tetragonal Co2IrSi6 [I4/mmm] by DFT-PBE -> minimum optical phonon frequency ω_min at the Γ point (imaginary modes negative) 99.75 cm^-1
GaAlAsSb [R3m], +2% biaxial strain in the (0001) plane by PET-MAD-S 1.6+D3(BJ) (machine-learned potential) -> minimum optical phonon frequency ω_min at the Γ point (imaginary modes negative) 59.28 cm^-1
trigonal AuCuInBi [P3m1] by DFT-PBEsol -> minimum optical phonon frequency ω_min at the Γ point (imaginary modes negative) 79.17 cm^-1
monoclinic PdPt3O3Te [Pm] by MACE-MPA-0 (machine-learned potential) (remark: doubtful: it relaxed to a cell whose proportions differ from the given one's by over 8%) -> minimum optical phonon frequency ω_min at the Γ point (imaginary modes negative) 42.09 cm^-1